When ScPtAs [F-43m] is calculated with GGA-PBEsol, the Hill-averaged shear modulus G_H is 49.03 GPa, the Young's modulus (Voigt–Reuss–Hill average) is 130.8 GPa, the C11 is 177.9 GPa, the C12 is 108.7 GPa, the C44 is 61.88 GPa and the VRH Poisson's ratio is 0.335.

We ran PET-OMAD-S (machine-learned potential) on MgGeN2 [P3m1] and found that its Hill-averaged shear modulus G_H is 65.02 GPa, its Young's modulus (Voigt–Reuss–Hill average) is 168.3 GPa, its C11 is 235.3 GPa, its C12 is 109.6 GPa, its C13 is 57.16 GPa and its C33 is 307.4 GPa.

We ran PET-MAD-S 1.6 (machine-learned potential) on NbTa2W3 [P4/mmm] and found that its Hill-averaged shear modulus G_H is 58.41 GPa, its Young's modulus (Voigt–Reuss–Hill average) is 157.9 GPa, its C11 is 245.9 GPa, its C12 is 142.6 GPa, its C13 is 142.9 GPa and its C33 is 245.2 GPa.

We ran PET-MAD-S 1.6 (machine-learned potential) on NbWMo4 [P3m1] and found that its Hill-averaged shear modulus G_H is 84.91 GPa, its Young's modulus (Voigt–Reuss–Hill average) is 219.8 GPa, its C11 is 288.8 GPa, its C12 is 122.6 GPa, its C13 is 123.7 GPa and its C33 is 284.0 GPa.

We ran PET-MAD-S 1.6 (machine-learned potential) on InGa2B2Sb5 [R3m] and found that its Hill-averaged shear modulus G_H is 34.53 GPa, its Young's modulus (Voigt–Reuss–Hill average) is 86.33 GPa, its C11 is 96.98 GPa, its C12 is 29.24 GPa, its C13 is 33.80 GPa and its C33 is 138.6 GPa.

We ran SevenNet-0 (machine-learned potential) on SrSnSeTe [Pmm2] and found that its Hill-averaged shear modulus G_H is 11.77 GPa, its Young's modulus (Voigt–Reuss–Hill average) is 31.04 GPa, its VRH Poisson's ratio is 0.319, its longitudinal sound velocity v_l (polycrystalline) is 2.993 km s⁻¹, its v_t (polycrystal) is 1.543 km s⁻¹ and its Debye temperature Θ_D from the average sound velocity is 157.7 K.

We ran SevenNet-l3i5 (machine-learned potential) on TiZnAl2 [I4/mmm] and found that its Hill-averaged shear modulus G_H is 36.71 GPa, its Young's modulus (Voigt–Reuss–Hill average) is 98.16 GPa, its C11 is 141.0 GPa, its C12 is 120.0 GPa, its C13 is 56.29 GPa and its C33 is 161.7 GPa.

We ran PET-MAD-S 1.6 (machine-learned potential) on Pb3SnSSe3 [Cm] and found that its Hill-averaged shear modulus G_H is 21.50 GPa, its Young's modulus (Voigt–Reuss–Hill average) is 54.48 GPa, its VRH Poisson's ratio is 0.267, its longitudinal sound velocity v_l (polycrystalline) is 3.029 km s⁻¹, its v_t (polycrystal) is 1.708 km s⁻¹ and its Debye temperature Θ_D from the average sound velocity is 185.3 K.

We ran MACE-MPA-0 (machine-learned potential) on Sc3Pd2Ru [P4/mmm] and found that its Hill-averaged shear modulus G_H is 46.92 GPa, its Young's modulus (Voigt–Reuss–Hill average) is 123.8 GPa, its C11 is 189.3 GPa, its C12 is 75.50 GPa, its C13 is 85.66 GPa and its C33 is 155.1 GPa.

We ran MACE-MPA-0 (machine-learned potential) on Ti3Ir2NiZn3 [P-62m] and found that its Hill-averaged shear modulus G_H is 41.22 GPa, its Young's modulus (Voigt–Reuss–Hill average) is 111.1 GPa, its C11 is 183.4 GPa, its C12 is 117.4 GPa, its C13 is 84.69 GPa and its C33 is 164.8 GPa.

When Ga2Al2N3Sb [Cmm2] is calculated with PET-OMAD-S (machine-learned potential), the Hill-averaged shear modulus G_H is 63.27 GPa, the Young's modulus (Voigt–Reuss–Hill average) is 161.8 GPa, the VRH Poisson's ratio is 0.278, the longitudinal sound velocity v_l (polycrystalline) is 6.357 km s⁻¹, the v_t (polycrystal) is 3.523 km s⁻¹ and the Debye temperature Θ_D from the average sound velocity is 478.6 K.

We ran PET-OMat-S (machine-learned potential) on Hf2Cr3Mn [R-3m] and found that its Hill-averaged shear modulus G_H is 63.25 GPa, its Young's modulus (Voigt–Reuss–Hill average) is 170.5 GPa, its C11 is 271.6 GPa, its C12 is 142.0 GPa, its C13 is 146.7 GPa and its C33 is 262.5 GPa.